Computed values

[SevenNet-l3i5 (machine-learned potential)] Al1 Ca2 Nb1 O6 in Fm-3m, lattice parameters set to Sr2AlNbO6 values: longitudinal speed of sound in a polycrystal = 7.986 km/s, transverse speed of sound in a polycrystal = 4.527 km/s, elastic Debye temperature = 650.4 K
[MACE-MPA-0+D3(BJ) (machine-learned potential)] Cs2 I6 Np1 in Fm-3m: longitudinal speed of sound in a polycrystal = 2.004 km/s, transverse speed of sound in a polycrystal = 1.132 km/s, elastic Debye temperature = 105.1 K